a-In–Ga–Zn–O with cation ratio In:Ga:Zn = 2:3:1, O atom (bonded to 1 In, 1 Ga and 1 Zn; 2.59 Å from the defect) at interstitial H (charge -1; as H on metal; nearest metals Ga at 1.8 Å, In at 2.0 Å, Ga at 2.8 Å, Ga at 3.0 Å and Ga at 3.2 Å) by r2SCAN (remark: such values missed their lab check; a learned potential made the glass; usually not the lowest form at this charge) → nuclear quadrupole coupling constant C_Q of ¹⁷O 4.80 MHz, EFG asymmetry parameter η 0.60
zinc oxide ZnO [P63mc], slip by 1/3[-12-10] on the (10-10) plane, interplanar spacing at the slip plane 1.85 Å, 2% biaxial tensile strain in the slip plane by r2SCAN → length of the slip vector, b 3.300 Å
polar o-Hf0.5Zr0.5O2 with 3.12% of the cations replaced by Be and 1.56% of the O sites left vacant as compensation, cell relaxed to zero stress, single Zr16Hf15BeO63 SQS, all units switched together via the tetragonal structure by HSE06 on r2SCAN+rVV10 geometries (remark: not checked against measurements) → energy barrier for polarization reversal 40.6 meV per formula unit
a-Ga2O3, H atom (nearest O at 0.991 and 1.82 Å; its O has Ga at 1.87 Å (which has 4 O), Ga at 1.96 Å (5 O)) at an O vacancy holding two H (charge +1; as one H on metal and a hydroxyl; the missing O was bonded to 3 Ga; nearest metals Ga at 2.0 Å, Ga at 2.2 Å, Ga at 2.6 Å, Ga at 2.7 Å and Ga at 2.9 Å) by LAK on r2SCAN geometries (remark: a learned potential made the glass; this form is never the stable one in HSE06) → s-orbital spin population in the atom's PAW sphere 0.006 electrons
Hf silicate Hf-O bond cleavage by H3PO4 (HfF3-OSi(OH)3 cluster, water as solvent), plus 3 explicit H2O, etchant conc. 1 M, route beginning with attachment of the incoming group to the metal by r2SCAN-D4/SMD//B3LYP-D4 (remark: this method missed its lab check; rough, as its top isn't a saddle; the metal has fewer neighbors than in many solids, so may react far more easily than its film; the metal may hold too few waters; ωB97M-V's barriers on metals are below measured ones; forms with a further bridge, which can be much lower, were left out) → overall free-energy barrier ΔG‡ (25 °C, largest climb from the reactants or any earlier minimum) 59.3 kJ/mol, log10 of the reaction rate per bond in 1/s from the Eyring equation at 25 °C with 1 M etchant 2.4
free-standing (001) slab of polar orthorhombic (Pca21) HfO2 with 6 cation layers, polar direction c, strained +1.5% along both in-plane directions, compensating ions added per 27 Å² cell: 1 OH⁻ on the positive side, 1 H⁺ on the negative side by HSE06 on r2SCAN+rVV10 geometries (remark: not checked against measurements; sensitive to the arrangement of H) → electron potential energy in vacuum outside the positive polar surface minus that outside the negative one 0.36 eV
polar orthorhombic (Pca21) Hf0.5Zr0.5O2 with Mg on 3.12% of the cation sites and compensating vacancies on 1.56% of the O sites, (001) film at +1% biaxial strain, one quasi-random Zr16Hf15MgO63 cell by r2SCAN+rVV10 → volume per cation 33.97 Å^3, mean polar shift of the anions from ideal fluorite positions 0.263 Å, average in-plane normal stress, (σ1 + σ2)/2, tension positive 4.3 GPa
α-cristobalite SiO2(101) with single silanols (one OH per surface Si) at 4.9 per nm², reaction O-Mo(NtBu)2(NMe2)* + H2S → O-Mo(NtBu)2(SH)* + HNMe2 (co-reactant's ligand exchange; following O-H* + Mo(NtBu)2(NMe2)2 → O-Mo(NtBu)2(NMe2)* + HNMe2; the grafted Mo is bonded to one O of the surface), periodic surface cell, 1.63 nm² by ωB97M-V//r2SCAN+rVV10 (remark: not checked against measurements) → binding energy before reaction (negative if bound) -0.41 eV, reaction energy from separated reactants to separated products 0.00 eV, best-site reaction energy including product desorption, from separated reactants to separated products (best of the sites found) -0.27 eV, reaction energy from separated reactants to adsorbed products, before desorption -0.45 eV, energy of desorption of the gaseous product 0.44 eV